Computed values

[vdW-DF-C09] D022 tantalum trialuminide, under uniaxial strain of +2% in the [001] direction, other dimensions fixed: lowest ω_opt(Γ) (< 0 if imaginary) = 149.0 1/cm
[PBE] Mg4N (Pm-3m): lowest ω_opt(Γ) (< 0 if imaginary) = 200.3 1/cm
[PBE] InS, sheet: lowest ω_opt(Γ) (< 0 if imaginary) = 36.03 1/cm
[r2SCAN] cubic perovskite CsCdF3 (Pm-3m), +1% biaxial strain in the (001) plane: lowest ω_opt(Γ) (< 0 if imaginary) = 80.50 1/cm
[CHGNet 0.3.0 (machine-learned potential)] ZrN (zirconium(III) nitride) (P6_3/mmc), (0001) plane strained biaxially by -1.5%: lowest ω_opt(Γ) (< 0 if imaginary) = 109.3 1/cm
[PET-OMat-S (machine-learned potential)] ZnAl2Se4 (I-4), -3% uniaxial strain along [001], other dimensions held: lowest ω_opt(Γ) (< 0 if imaginary) = 79.97 1/cm
[PBEsol] LiTlCl3 (Fm-3m): lowest ω_opt(Γ) (< 0 if imaginary) = -178.4 1/cm
[PBEsol] PbSi7C8 (P3m1): lowest ω_opt(Γ) (< 0 if imaginary) = 60.57 1/cm
[MACE-MPA-0 (machine-learned potential)] Sn2GeSi (Pm): lowest ω_opt(Γ) (< 0 if imaginary) = 34.96 1/cm
[PET-OMat-S+D3(BJ) (machine-learned potential)] Al3As2Sb (P3m1), (11-20) plane strained biaxially by -3%: lowest ω_opt(Γ) (< 0 if imaginary) = 39.49 1/cm
[MACE-MPA-0 (machine-learned potential)] Ti2Ru2AsP (P-6): lowest ω_opt(Γ) (< 0 if imaginary) = 65.42 1/cm
[MACE-MPA-0 (machine-learned potential)] B2 nickel monoaluminide (Pm-3m), (001) plane strained biaxially by -1%: lowest ω_opt(Γ) (< 0 if imaginary) = 277.6 1/cm